Calculated properties

[GGA-PBEsol] orthorhombic SiGe (space group Pmma), 4 + 4 superlattice: mean distance from Ge to its 4 nearest neighbours = 2.424 Å